First-principles data

a-InGaZnO (In:Ga:Zn = 4:2:3), O atom (bonded to 2 In and 1 Ga; 1.83 Å from the defect) at interstitial H (charge +1; as a hydroxyl; nearest metals In at 2.6 Å, In at 2.6 Å, In at 2.7 Å, Ga at 2.8 Å and In at 3.0 Å)
functional: HSE06 on r2SCAN geometries
remark: such values missed their lab check; a learned potential made the glass
NQCC C_Q for ¹⁷O: 4.60 MHz

MoOCl3* + B* → MoOCl2* + BCl* step on the (110) surface of Mo
functional: harmonic transition-state theory on r2SCAN+rVV10//rev-vdW-DF2
remark: the same calculation in rev-vdW-DF2 missed its lab check on barriers; only an estimate, as no saddle converged
common logarithm of the rate constant of the forward reaction in s⁻¹ per site, at 200 °C and unit coverages: -0.3
common logarithm of the rate constant of the forward reaction in s⁻¹ per site, at 300 °C and unit coverages: 2.1
common logarithm of the rate constant of the forward reaction in s⁻¹ per site, at 400 °C and unit coverages: 3.8
log10 of the site-normalized backward rate constant in s⁻¹ at unit coverages, 300 °C: 6.1

strontium aluminum silicide (SrAl2Si2) [P-3m1], relaxed using the r2SCAN functional
functional: LAK
remark: its Fermi surface is small, so slight doping could change this greatly
areal ballistic conductance for transport normal to the (0001) plane: 0.00456 ×10¹⁵ S/m²
areal ballistic conductance for transport normal to the (10-10) plane: 0.00824 ×10¹⁵ S/m²
areal ballistic conductance for transport normal to the (11-20) plane: 0.00833 ×10¹⁵ S/m²
areal ballistic conductance for transport normal to the (10-11) plane: 0.00775 ×10¹⁵ S/m²

titanium disilicide [Fddd], interstitial Ti, a < b < c
functional: PBEsol + dilute-defect thermodynamics
remark: not checked against measurements; a host atom left its site as it relaxed
effective energy of formation of the defect at low temperature, stoichiometric crystal: 4.08 eV

gaseous SnMe3I, name: iodotrimethyltin
functional: CCSD(T)//ωB97X-D3(BJ)
remark: not checked against measurements
IP_vert: 8.99 eV
first adiabatic ionization energy: 8.65 eV
EA (adiabatic): 0.50 eV

wurtzite GaN with La on 16.7% of the cation sites, stress-free, one quasi-random Ga40La8N48 cell
functional: r2SCAN+rVV10
remark: not checked against measurements
electromechanical coupling coefficient k_t²: 2.2 %

the third transition state in the aqueous cleavage of the Si-N bond of SiF3-NHSiH3 (a cluster model of silicon nitride) by HF with H3PO4, 3 further explicit waters, etchant at 1 mol/L, its parts already together, associative path; at this point: Si-O forms
functional: B3LYP-D4/C-PCM
r(Si–N_leaving): 1.928 Å
imaginary frequency (absolute value): 79 cm-1
length of the forming Si–O bond: 3.067 Å
angle between the forming bond and the leaving-group bond: 85 °

an O vacancy in amorphous In-Ga oxide (In:Ga = 1:5), 180-atom sample no. 4
functional: r2SCAN + transition-state theory
remark: a learned potential made the glass; not checked against measurements; corrected for the glass's own relaxation
Arrhenius Ea of defect diffusivity D, charge +2, 100–400 °C: 1.14 eV
log10 of the diffusion prefactor in cm²/s (charge +2, 100 to 400 °C): -0.9

H diffusion into the Cu(111) surface, the most weakly bound atom of an adsorbed layer of 15.8 H atoms/nm² (8 per cell), with the others left on the surface, from its most stable site up to 2.15 Å deep to that 2.15 to 4.3 Å deep, no tunneling
functional: RPBE + harmonic transition-state theory on rescaled rev-vdW-DF2 geometries and vibrations
remark: not checked against measurements; metastable, as a structure with another adatom moved lies lower; the saddle leads to a state with another adatom moved
base-10 logarithm of the rate constant in s⁻¹ at 200 °C: 10.4
base-10 logarithm of the rate constant in s⁻¹ at 300 °C: 10.8
base-10 logarithm of the rate constant in s⁻¹ at 400 °C: 11.2

bilayer of PtSSe (S-Pt-Se from the bottom) on H-MoTe2 in AbA AbC stacking, site order bottom to top, uppercase = anion, coherently strained layers
functional: HSE06-D3(BJ) on r2SCAN+rVV10 geometries
remark: not checked against measurements
electrostatic potential of the top vacuum region relative to the bottom one: 689.4 mV

ZrO2(-111) (monoclinic, hydroxylated, 2.3 terminal OH + 2.3 bridging OH + 2.3 H2O per nm²), surface O atom (bonded to 2 H and Zr; donating an H bond to O; level with the surface's top heavy atom; one of 3 alike)
functional: r2SCAN on r2SCAN+rVV10 geometries
Bader charge on O in the ground state: -1.33 e
final-state partial charge on O from Bader analysis, including the charge of the core hole: -0.89 e

anatase TiO2 with 5 Zr for Ti in 8 formula units, one quasi-random cell, stress-free
functional: DFT-PBEsol
remark: the same calculation in r2SCAN+rVV10 missed its lab check; these methods wrongly put other TiO2 phases below rutile
total energy with respect to the rutile phase: -69.3 meV per formula unit

rutile MgF2 [P42/mnm], C on F's site
functional: DD-RSH-CAM
remark: this charge state isn't settled
nearest-neighbour distance dNN of C (neighbour: F), charge +5: 1.26 Å
off-center displacement of C (charge state +5): 1.97 Å
nearest-neighbour distance dNN of C (neighbour: F), charge +3: 1.27 Å
off-center displacement of C (charge state +3): 1.44 Å
nearest-neighbour distance dNN of C (neighbour: F), charge +2: 1.38 Å
off-center displacement of C (charge state +2): 1.75 Å

(100) surface of Si0.5Ge0.5 whose dimers each carry OH on silicon and H on germanium, on alternate sides of the row, etch step (*Ge)(*GeH)(*Si)Si(OH) + HF(g) + HF(g) → (*Ge)(*Si)SiF(OH) + *GeH2 + HF(g) (HF breaking the Si-Ge dimer bond, with a second HF as the proton's relay), initial d(Si–O) = 1.66 Å, d(Si–Si) = 2.36 Å, d(Si–Ge) = 2.40 and 2.46 Å at the reacting Si, 2.46 Å bond cleaved, 1.22 nm² supercell
functional: r2SCAN+rVV10
remark: its k-points omit Γ, so the gap may be too wide; one random arrangement of the alloy
E_HOMO − E_vac of the slab before reaction: -4.73 eV
slab LUMO energy vs. vacuum before the reaction step: -3.24 eV
position of the slab's highest occupied electronic level after the step and loss of any gaseous product (vacuum level set to zero): -4.70 eV
lowest unoccupied orbital energy ε_LUMO of the slab relative to E_vac (post-step, any volatile product removed): -3.16 eV

cubic indium sesquioxide, substitutional Ge on the In site paired with substitutional N on the O site, charge 0, C1 symmetry, local vibrational mode: the only one
functional: PBEsol at r2SCAN's lattice
remark: its lab check passed, but had no case like this
wave number within the harmonic approximation: 680 cm-1

Ga-doped Si (Fd-3m, 2.3×10²⁰ cm⁻³, 0.463 at.% substitutional Ga), periodic charge-neutral doping, pristine r2SCAN lattice constants
functional: DFT-r2SCAN
mean linear eigenstrain of the cell: 0.020 %
fractional lattice constant change divided by dopant number density: 0.89 Å3

Sn-segregated Cu(111)/Ti(0001) coincidence interface, area per solute 0.66 nm², surface cell ratio 4:3, relative rotation 30°, residual Ti strain -0.6% / -0.6%
functional: DFT-PBEsol
remark: not checked against measurements; an idealized interface, with no sites tried inside the Ti
energy change on moving the solute from a substitutional site in bulk Cu to the most stable segregation site: -0.27 eV

wurtzite AlN with Mg on 25% of the cation sites and Hf on 25% of the cation sites, stress-free, one quasi-random Al24Mg12Hf12N48 cell
functional: DFT-HSE06
longitudinal acoustic velocity along c (open circuit): 6.61 km/s

W(110) with 3.5 Cl/nm² on the terrace, etch step *WCl3 + *Cl → WCl4(g) (the W is an adatom, and takes Cl from the terrace), 1.13 nm² supercell
functional: r2SCAN+rVV10
remark: not checked against measurements; the open-shell product is less sure
reaction energy including product desorption: 6.06 eV

rutile TiO2 with 2 Al for Ti and 1 O vacancy in 16 formula units, lowest arrangement found, (100) film at -2% biaxial strain, space group Cm, the ideal rutile cell's axes, single domain at 0 K and fixed strain
functional: DFT-PBEsol
remark: the same calculation in r2SCAN+rVV10 missed its lab check; the rutile cell can't hold a distortion that may lower it; the cell is polar, so this may be a frozen ferroelectric's response; undoped rutile TiO2 comes out much too soft
out-of-plane dielectric constant between fields of ±1 MV/cm: 96.4
out-of-plane induced polarization at 1 MV/cm (stiffer sense): 8.22 μC cm⁻²
dielectric energy storage density under 1 MV/cm perpendicular to the film for the stiffer field sign: 3.78 J/cm³

dissociation step *CC(O)CHC(CF3)O → *CHC(CF3)O + *CCO on the (0001) facet of Ru
functional: harmonic transition-state theory on optB88-vdW//rev-vdW-DF2
remark: the same calculation in rev-vdW-DF2 missed its lab check on barriers
log10(k1/s⁻¹), forward step, T = 200 °C: 9.1
log10(k1/s⁻¹), forward step, T = 300 °C: 10.0
log10(k1/s⁻¹), forward step, T = 400 °C: 10.7
log10 of the site-normalized backward rate constant in s⁻¹ at unit coverages, 300 °C: 3.6

amorphous TiO2 with 4.1 OH per nm², carrying the product of O-H* + MoF6 → O-MoF5* + HF (with that O pulled off the surface in the product's settled form), reaction MoOF5* + H2 → MoHOF4* + HF, surface cell area 1.46 nm²
functional: r2SCAN+rVV10
remark: not checked against measurements; one patch of a glass that a learned potential made; the adsorbed and transition states count from slightly different forms of the surface; the precursor's own reaction is doubtful; the reference surface relaxed to a lower form; the surface rearranged as it relaxed
energy barrier with respect to the adsorbed state: 1.51 eV

bare Au(111), ordered monolayer of the carboxylic acid C13H26O2 (R-COOH → RCOO* + ½ H2, R = dodecyl)
functional: r2SCAN+rVV10 on rev-vdW-DF2 geometries
remark: this kind of calculation missed its lab check; without the herringbone reconstruction
molecular areal density of lowest energy per molecule (candidates 3.92, 4.58 and 5.49): 5.49 molecules/nm²

NH2/NH-terminated amorphous Si3N4 (4.3 NH2/nm², 4.3 NH/nm²), reaction [CHO2]* + Ru(EtCp)2 → EtCp* + [CHO2]Ru(EtCp) (Ru(EtCp)2 = bis(ethylcyclopentadienyl)ruthenium) at a full inhibitor layer of HCOOH (bound by HCOOH + NH2* → CHO2* + NH3; 4.3 per nm²), less one molecule per cell,, surface cell area 1.16 nm²
functional: rev-vdW-DF2//r2SCAN+rVV10
remark: not checked against measurements; its edge-sharing tetrahedra may be unusually reactive; one patch of a glass that a learned potential made; the slab has a lower form
ΔE, separated reactants → adsorbed products: 2.21 eV
overall reaction energy, separated reactants to separated products: 2.63 eV

HfZrO4 [Pc], Al on Zr's site, polar orthorhombic phase, Hf and Zr in alternate (001) planes, charge +1, spin 1, about C1 symmetry, nucleus: O with 2 Zr at 2.00 to 2.25 Å and 1 Hf at 2.13 Å, 2.69 Å from the atom with the most spin
functional: r2SCAN on HSE06 geometries
remark: a lower, rearranged state exists; in a test radical the isotropic part was over 25% off the all-electron value
isotropic ¹⁷O hyperfine constant A_iso: -5.92 MHz
axial component of the ¹⁷O hyperfine tensor, (A∥ − A_iso)/2: -4.99 MHz

diamond cubic elemental silicon, substitutional Te paired with the H interstitial, charge +1, C3v symmetry, local vibrational mode: the 2nd highest of 2, a bend or wag of H across its bond to Si, 2-fold degenerate
functional: DFT-r2SCAN
wave number within the harmonic approximation: 798 cm-1
ω_harm (64-site cell, 1 k-point): 818 cm-1
wavenumber ν̃ in the harmonic approximation for ²H on the defect's H site: 571 cm-1

a-InGaZnO (In:Ga:Zn = 5:1:3), Zn atom (neighbours O at 1.93, 2.01, 2.09 and 2.17 Å; nearest metal Zn at 2.92 Å; 2.03 Å from the defect) at an O vacancy (charge +2; the missing O was bonded to 1 In, 1 Ga and 2 Zn; nearest metals Zn at 2.0 Å, Zn at 2.3 Å, In at 2.6 Å, Ga at 2.9 Å and Ga at 3.2 Å)
functional: DFT-r2SCAN
remark: such values missed their lab check; a learned potential made the glass; includes a lasting rearrangement of the glass
zinc-67 quadrupolar coupling C_Q: 48.3 MHz
quadrupole asymmetry parameter η: 0.44

wurtzite AlN with Ca on 12.5% of the cation sites and compensating vacancies on 4.17% of the N sites, stress-free, one quasi-random Al42Ca6N46 cell
functional: r2SCAN+rVV10
remark: this method missed its lab check
ε∞ perpendicular to c: 4.64
ε∞,∥: 4.83

AlH3(N(CH3)3)* → AlH2(N(CH3)3)* + H* on Al/Co-terminated CoAl(110)
functional: rev-vdW-DF2
remark: this method missed its lab check; it probably has a faster way to split
forward barrier Ea,fwd, referenced to the adsorbed reactant: 0.04 eV
TS energy vs. gas-phase reactant: -3.40 eV

monoclinic HfO2 [P21/c], Ba on Hf's site next to interstitial H, charge -1, C1 symmetry
functional: PBEsol at r2SCAN's lattice
H-O bond distance at the defect site: 0.993 Å
H···O distance from the defect H atom to the nearest acceptor it points toward: 1.839 Å

dissociation step *Rh(C2H4)Cl2 → *RhCl2 + *C2H4 on the (111) facet of Rh
functional: harmonic transition-state theory on RPBE//rev-vdW-DF2
log10(k1/s⁻¹), forward step, T = 200 °C: 6.5
log10(k1/s⁻¹), forward step, T = 300 °C: 7.5
log10(k1/s⁻¹), forward step, T = 400 °C: 8.3
log10 of the site-normalized backward rate constant in s⁻¹ at unit coverages, 300 °C: 8.4

structural model 4 of SiO2 on (001)-oriented Si, Si atom (bonded to 4 O at 1.59 to 1.81 Å; 2.5 Å from the defect's centre; 3.0 Å into the amorphous SiO2 from the interface) at a Si dangling bond (backed by three O) (charge +1; 3.4 Å into the amorphous SiO2 from the interface) in a stack
functional: DFT-HSE06
remark: one small model of the interface
net charge on Si from ground-state IAO population analysis: 1.84 e